| Crystal | Space group | Method | Bulk modulus B [GPa] |
|---|---|---|---|
| SnGeSi4N8 | I-4 | PET-OMat-S (machine-learned potential) | 214 |